DFT results

α-cristobalite SiO<sub>2</sub>(101) surface with 4.9 single silanol groups per nm², band of the antisymmetric Hf-O stretch of OH bonded to Hf (one mode per cell) at the reacting site before the step Hf-O-H* + Zr(NMe2)4 → Hf-O-Zr(NMe2)3* + HNMe2 (earlier: HfCl4 binds at O-H and loses Cl as HCl, then H2O replaces the grafted group's Cl with OH, releasing HCl (three times)), A<sub>cell</sub> = 1.6 nm² | DFT-PBEsol | mean length of the bonds involved in the stretch 2.040 Å